DFT results

| formula | space group | system | functional | remark | result |
|---|---|---|---|---|---|
| rhombohedral Pt₂Au₂Mg₃Ag | R3̄m, No. 166 | - | GGA-PBEsol | - | enthalpy of mixing ΔH_mix from the R3̄m end members PtAuAg₂ and PtAuMg₂ -39.79 meV atom⁻¹ |
| hexagonal Zr₂TiN | P6₃/mmc, No. 194 | - | DFT-LDA | - | calculated Eg 0.0 eV |
| monoclinic Ga₅AlPNAs₄ | Cm, No. 8 | - | HSE | doubtful: it includes the strain energy of another functional's geometry | heat of formation -0.4 eV/atom |
| tetragonal MnFeGa | I4mm, No. 107 | (110) surface, 7.3-Å-thick slab | r²SCAN | doubtful | vacuum work function 4.1 eV |